Computed values

* the aqueous oxidation of the Zn-Te bond of Zn(OH)(H2O)2-TeH (a cluster model of ZnTe) by H2O2, 3 further explicit waters, etchant at 1 mol/L, multistep oxidation: ωB97M-V/C-PCM//B3LYP-D4 (remark: this method missed its lab check; the change with temperature is unreliable; probably too high, as this functional overestimates saddles with a long O-O bond; the metal has fewer neighbors than in many solids, so may react far more easily than its film; the metal may hold too few waters; ωB97M-V's barriers on metals are below measured ones) log10 of the Eyring rate per bond in s⁻¹ (80 °C, 1 mol/L of etchant) -2.3
* Zn-Te bond breaking by HF(aq) in ZnTe modeled as a Zn(OH)(H2O)2-TeH cluster, 3 further explicit waters, etchant at 1 mol/L, a path on which the metal first binds the new group: r²SCAN-D4/SMD//B3LYP-D4 (remark: this method missed its lab check; the change with temperature is unreliable; a structure keeps a stray imaginary mode; the metal has fewer neighbors than in many solids, so may react far more easily than its film; the metal may hold too few waters; ωB97M-V's barriers on metals are below measured ones) log10 of the Eyring rate per bond in s⁻¹ (80 °C, 1 mol/L of etchant) 5.4
* cleavage of Hf–O in Hf(OH)3–OAl(OH)2(H2O) by H2O2 (aq., O–O intact), doped or mixed HfO2 cluster model, 3 further explicit waters, etchant at 1 mol/L, a path on which the metal first binds the new group: LC-ωPBE-D3(BJ)/SMD//B3LYP-D4 (remark: this method missed its lab check; the change with temperature is unreliable; the metal has fewer neighbors than in many solids, so may react far more easily than its film; the metal may hold too few waters; ωB97M-V's barriers on metals are below measured ones; forms with a further bridge, which can be much lower, were left out) log10 of the Eyring rate per bond in s⁻¹ (80 °C, 1 mol/L of etchant) 5.8
* aqueous Sn(OH)3-OSn(OH)3 + H2PO4⁻ reaction (Sn–O cleavage, SnO2 cluster model), 3 further explicit waters, etchant at 1 mol/L, a path on which the metal first binds the new group: LC-ωPBE-D3(BJ)/SMD//B3LYP-D4 (remark: this method missed its lab check; rough, as its top isn't a saddle; the metal has fewer neighbors than in many solids, so may react far more easily than its film; the metal may hold too few waters; ωB97M-V's barriers on metals are below measured ones; forms with a further bridge, which can be much lower, were left out) log10 of the Eyring rate per bond in s⁻¹ (25 °C, 1 mol/L of etchant) 5.6